Cu (copper) (Fm-3m), Si impurity on the (111) surface, surface: vicinal (332) (unreconstructed), step: B (close-packed, triangular microfacet), terrace width: 11.7 Å, coverage: 1 Si/7.6 Å of step, configuration: step-attached adatom by PBEsol -> vertical distance above the unrelaxed step edge -0.25 Å, in-plane offset Δx from the unrelaxed step edge in the step-down direction 1.97 Å, minimum Si-Cu distance 2.33 Å